At the r2SCAN+rVV10 level, As1 B1 Si2 (#122) shows an enthalpy of formation of -0.10 eV per atom.